- tetragonal Ta7TiAu4 (space group I4mm): PET-OMat-S (machine-learned potential) modulus of rigidity (Hill average) 56.94 GPa, Young's modulus (Voigt–Reuss–Hill average) 154.6 GPa, c11 292.9 GPa, c12 100.7 GPa, c13 149.4 GPa, c33 241.8 GPa
- trigonal RuIr2Si2 (space group P-3m1): PET-OMat-S (machine-learned potential) modulus of rigidity (Hill average) 83.49 GPa, Young's modulus (Voigt–Reuss–Hill average) 222.9 GPa, c11 352.1 GPa, c12 162.2 GPa, c13 186.3 GPa, c33 266.9 GPa
- Bi2CuAgO4 (space group P-6m2): MACE-MPA-0 (machine-learned potential) modulus of rigidity (Hill average) 18.61 GPa, Young's modulus (Voigt–Reuss–Hill average) 51.84 GPa, c11 105.1 GPa, c12 51.62 GPa, c13 68.26 GPa, c33 165.2 GPa
- tetragonal NiCu2Al3 (space group P4/mmm): SevenNet-0 (machine-learned potential) (remark: doubtful: it relaxed to a cell whose proportions differ from the given one's by over 8%) modulus of rigidity (Hill average) 25.43 GPa, Young's modulus (Voigt–Reuss–Hill average) 71.44 GPa, c11 168.2 GPa, c12 125.0 GPa, c13 109.2 GPa, c33 128.8 GPa
- orthorhombic Zr8Fe3Pt (space group C222): MACE-MPA-0 (machine-learned potential) modulus of rigidity (Hill average) 23.05 GPa, Young's modulus (Voigt–Reuss–Hill average) 64.89 GPa, isotropic Poisson ratio (VRH) 0.408, polycrystalline P-wave velocity 4.339 km s⁻¹, shear sound speed (polycrystalline) 1.714 km s⁻¹, θD^el 215.7 K
- monoclinic BaSiSe3 (space group C2/m): DFT (PBEsol) modulus of rigidity (Hill average) 11.21 GPa, Young's modulus (Voigt–Reuss–Hill average) 29.83 GPa, isotropic Poisson ratio (VRH) 0.331, polycrystalline P-wave velocity 3.030 km s⁻¹, shear sound speed (polycrystalline) 1.524 km s⁻¹
- cubic Pb3MgO (space group Pm-3m): HSEsol+SOC modulus of rigidity (Hill average) 9.35 GPa, Young's modulus (Voigt–Reuss–Hill average) 26.65 GPa, c11 108.2 GPa, c12 33.87 GPa, c44 1.74 GPa, isotropic Poisson ratio (VRH) 0.424
- ZrCdAl2 (space group P4/mmm): MACE-MPA-0 (machine-learned potential) modulus of rigidity (Hill average) 60.19 GPa, Young's modulus (Voigt–Reuss–Hill average) 149.5 GPa, c11 155.8 GPa, c12 69.32 GPa, c13 64.53 GPa, c33 160.7 GPa
- Li2MgPbS4 (space group I-4): PET-MAD-S 1.6 (machine-learned potential) modulus of rigidity (Hill average) 17.16 GPa, Young's modulus (Voigt–Reuss–Hill average) 44.53 GPa, c11 47.96 GPa, c12 27.68 GPa, c13 31.91 GPa, c33 52.71 GPa
- monoclinic Cu2ZnSiS2Te2 (space group C2): PET-MAD-S 1.6 (machine-learned potential) modulus of rigidity (Hill average) 30.89 GPa, Young's modulus (Voigt–Reuss–Hill average) 80.20 GPa, isotropic Poisson ratio (VRH) 0.298, polycrystalline P-wave velocity 4.578 km s⁻¹, shear sound speed (polycrystalline) 2.455 km s⁻¹, θD^el 291.9 K
- cubic MgCo6GaC2 (space group Fm-3m): PET-OMat-S (machine-learned potential) modulus of rigidity (Hill average) 105.8 GPa, Young's modulus (Voigt–Reuss–Hill average) 271.1 GPa, c11 392.2 GPa, c12 113.3 GPa, c44 87.86 GPa, isotropic Poisson ratio (VRH) 0.281
- rhombohedral Pb2GeBr6 (space group R-3m): rVV10 modulus of rigidity (Hill average) 8.38 GPa, Young's modulus (Voigt–Reuss–Hill average) 21.93 GPa, c11 35.01 GPa, c12 13.24 GPa, c13 13.61 GPa
- rhombohedral TlGaF6 (space group R-3): vdW-DF-cx modulus of rigidity (Hill average) 24.03 GPa, Young's modulus (Voigt–Reuss–Hill average) 60.53 GPa, c11 70.97 GPa, c12 15.91 GPa, c13 33.49 GPa
- AuCoS2 (space group P2/c): DFT (PBEsol) modulus of rigidity (Hill average) 46.63 GPa, Young's modulus (Voigt–Reuss–Hill average) 124.7 GPa, isotropic Poisson ratio (VRH) 0.337, polycrystalline P-wave velocity 4.777 km s⁻¹, shear sound speed (polycrystalline) 2.370 km s⁻¹, θD^el 314.2 K
- orthorhombic Mn5Ni7 (space group Cmmm): MACE-MPA-0 (machine-learned potential) modulus of rigidity (Hill average) 73.01 GPa, Young's modulus (Voigt–Reuss–Hill average) 179.5 GPa, isotropic Poisson ratio (VRH) 0.229, polycrystalline P-wave velocity 5.028 km s⁻¹, shear sound speed (polycrystalline) 2.979 km s⁻¹, θD^el 434.8 K
- BeMgGe2P4 (space group I-4): PET-OMAD-S (machine-learned potential) modulus of rigidity (Hill average) 39.02 GPa, Young's modulus (Voigt–Reuss–Hill average) 100.1 GPa, c11 110.9 GPa, c12 58.35 GPa, c13 59.06 GPa, c33 115.7 GPa